A surface O atom (bonded to 2 H and Hf; donating an H bond to O; 1.2 Å below the adsorbate-free surface's top heavy atom) beside reacted GeCl4 (split into Cl3Ge (on O) and Cl (on Hf)) on amorphous HfO2 with 6.7 OH groups/nm² (adsorbed at a surface density of 0.84 × 10¹⁴ per cm²) was studied in HSE06 ΔSCF on r2SCAN+rVV10 geometries (remark: its lab check passed, but had no case like this; one small patch, and a learned potential made the glass; other products may be lower), where its EB(O 1s) (adsorbate-free surface E_vac = 0, calibrated to one experimental line) equals 538.12 eV and its XPS chemical shift of O 1s from the substrate component equals 3.77 eV.
A surface O atom (bonded to 4 Ga; 1.5 Å below the adsorbate-free surface's top heavy atom) beside reacted BCl3 (split into BCl2 (on Ga and O) and Cl (on Ga)) on bare β-Ga2O3(010) (coverage 0.73 per nm²) was studied in PBEsol ΔSCF on r2SCAN+rVV10 geometries (remark: its lab check passed, but had no case like this; the surface is metastable, as it has a lower form; other products may be lower), where its EB(O 1s) (adsorbate-free surface E_vac = 0, calibrated to one experimental line) equals 536.90 eV and its XPS chemical shift of O 1s from the substrate component equals 0.48 eV.
A surface O atom (bonded to 2 H and Zn; donating 3 H bonds to O; 0.5 Å above the adsorbate-free surface's top heavy atom) beside reacted H2O2 (split into HO2 (on Zn) and H (on O)) on hydroxylated wurtzite ZnO(0001) (5.6 bridging OH/nm²) (adsorbed at a surface density of 0.92 × 10¹⁴ per cm²) was studied in PBEsol ΔSCF on r2SCAN+rVV10 geometries (remark: the slab has an unscreened polarization field; the slab's own field lowers the top's lines by roughly 0.2 eV against the substrate's; other products may be lower), where its EB(O 1s) (adsorbate-free surface E_vac = 0, calibrated to one experimental line) equals 535.92 eV and its XPS chemical shift of O 1s from the substrate component equals 2.39 eV.
Within HSE06 ΔSCF on r2SCAN+rVV10 geometries, an O atom (in C11H20O2; bonded to H and C; donating an H bond to O) of reacted 2,2,6,6-tetramethyl-3,5-heptanedione (enol) (turned into C12H23O2 (with CH3 from the slab, on Si)) on a-SiO2 with 2.1 OSiMe3/nm² and 2.1 OH/nm² (adsorbed at a surface density of 0.69 × 10¹⁴ per cm²) (remark: its lab check passed, but had no case like this; one small patch, and a learned potential made the glass; the surface is metastable, as it has a lower form; other products may be lower) is found to have an EB(O 1s) (adsorbate-free surface E_vac = 0, calibrated to one experimental line) of 537.38 eV and a XPS chemical shift of O 1s from the substrate component of -0.16 eV.
Within PBEsol ΔSCF on r2SCAN+rVV10 geometries, an O atom (bonded to H and O; donating an H bond to O) of intact adsorbed H2O2 on clean m-ZrO2(-111) (adsorbed at a surface density of 0.75 × 10¹⁴ per cm²) (remark: its lab check passed, but had no case like this; at best metastable, as a reacted form is lower; less sure, as electrons probably drifted into a level that the hole pulls down) is found to have an EB(O 1s) (adsorbate-free surface E_vac = 0, calibrated to one experimental line) of 538.10 eV and a XPS chemical shift of O 1s from the substrate component of 2.76 eV.
An O atom (bonded to N, and to W of the surface) of intact adsorbed N2O on pristine W(110) (adsorbed at a surface density of 0.88 × 10¹⁴ per cm²) was studied in PBEsol ΔSCF on r2SCAN+rVV10 geometries (remark: its lab check passed, but had no case like this; at best metastable, as a reacted form is lower), where its O 1s binding energy (referenced to the Fermi level, calibrated to one measured line) equals 530.88 eV.
Within PBEsol ΔSCF on r2SCAN+rVV10 geometries, a surface O atom (bonded to Si, and to B of the adsorbate; accepting an H bond from N; level with the adsorbate-free surface's top heavy atom) beside intact adsorbed BF3 on β-Si3N4(0001) with 6.0 OH and 6.0 NH per nm² (coverage 0.67 per nm²) (remark: its lab check passed, but had no case like this; the surface is metastable, as it has a lower form; a bond of the surface opens) is found to have an EB(O 1s) (adsorbate-free surface E_vac = 0, calibrated to one experimental line) of 536.94 eV.
Within r2SCAN ΔSCF on r2SCAN+rVV10 geometries, a surface O atom (bonded to H and Si, and to Hf of the adsorbate; donating an H bond to N; 0.1 Å above the adsorbate-free surface's top heavy atom) beside intact adsorbed Hf(NEtMe)4 on Si(100)-2×1 surface saturated with H–Si–Si–OH dimers, all oriented the same way within a row (adsorbed at a surface density of 0.42 × 10¹⁴ per cm²) (remark: its lab check passed, but had no case like this; the surface is metastable, as it has a lower form; at best metastable, as a reacted form is lower) is found to have an EB(O 1s) (adsorbate-free surface E_vac = 0, calibrated to one experimental line) of 536.00 eV.
An O atom (in ClMoO2; bonded to Mo; one of 2 alike) of the adsorbed product of the step Ge-H* + MoO2Cl2 → Ge-MoO2Cl* + HCl on H-terminated Ge(111) (one H per top-layer Ge atom) (adsorbed at a surface density of 0.80 × 10¹⁴ per cm²) was studied in r2SCAN ΔSCF on r2SCAN+rVV10 geometries (remark: its lab check passed, but had no case like this; the product may have lower forms; less sure, as electrons probably drifted into a level that the hole pulls down), where its EB(O 1s) (adsorbate-free surface E_vac = 0, calibrated to one experimental line) equals 535.22 eV.
Within HSE06 ΔSCF on r2SCAN+rVV10 geometries, an O atom (bonded to H and C, and to Al of the surface) of intact adsorbed EtOH on bare a-Al2O3 (adsorbed at a surface density of 0.90 × 10¹⁴ per cm²) (remark: one small patch, and a learned potential made the glass; at best metastable, as a reacted form is lower) is found to have an EB(O 1s) (adsorbate-free surface E_vac = 0, calibrated to one experimental line) of 540.54 eV and a XPS chemical shift of O 1s from the substrate component of 3.71 eV.